Ti5Ni4Al (P4/mmm) / PBEsol / formation energy: -0.37 eV per atom
titanium palladium oxide (TiPd2O6) (P-31m) / HSE06 / formation energy: -1.19 eV per atom
FeNiPt2 (P-1) / HSE06 / formation energy: -0.44 eV per atom
potassium ruthenium chloride (K2RuCl6) (P-3m1) / SevenNet-l3i5 (machine-learned potential) (remark: doubtful: it relaxed to a cell whose proportions differ from the given one's by over 8%) / formation energy: -1.22 eV per atom
AgTlBr2Cl2 (Cm) / rev-vdW-DF2 / formation energy: -0.68 eV per atom
Pt2Si (Fm-3m) / optB86b-vdW / formation energy: -0.65 eV per atom [experimental value: Pt2Si (I4/mmm): formation enthalpy -213 kJ/mol (298 K)]
ordered Sc3Sn0.5Ge0.5S2 (C2/m) / HSE06 (remark: doubtful: it includes the strain energy of another functional's geometry) / formation energy: -1.58 eV per atom
CaCu2SiSe3Te (Amm2), Cm order with 41% unlike pairs / r2SCAN (remark: doubtful: it includes the strain energy of another functional's geometry) / formation energy: -0.71 eV per atom
In2B2PAs3 (Cm) / optB88-vdW (remark: doubtful: it includes the strain energy of another functional's geometry) / formation energy: 0.18 eV per atom
intermetallic PtRu8 (I4/mmm) / r2SCAN / formation energy: 0.07 eV per atom
rubidium potassium mercury antimonide (RbKHgSb) (P-6m2) / PBEsol / formation energy: -0.27 eV per atom
cerium ruthenium aluminum carbide (Ce2Ru2Al2C) (C2/m) / r2SCAN (remark: doubtful: it includes the strain energy of another functional's geometry) / formation energy: -0.51 eV per atom
rhenium germanide (Re3Ge) (Pm-3n) / vdW-DF / formation energy: 0.63 eV per atom
potassium scandium thallium chloride (K2ScTlCl6) (R3), R3 ordering, 20% unlike pairs / PBEsol / formation energy: -1.88 eV per atom
intermetallic LaCu2Ga (R-3m) / r2SCAN / formation energy: -0.36 eV per atom
scandium lead oxide (Sc3PbO) (Pm-3m) / LDA / formation energy: -1.65 eV per atom